Computed values

[vdW-DF3-opt2] orthorhombic Al2W3O12 (remark: without LO-TO splitting): highest Γ-point phonon frequency = 1034 cm^-1
[revPBE] cubic ZrO2 (No. 225) (remark: without LO-TO splitting): highest Γ-point phonon frequency = 540 cm^-1 [observed: ZrO2 (monoclinic, P21/c): highest zone-centre phonon = 757 cm⁻¹ (highest Raman-active mode, Raman spectroscopy)]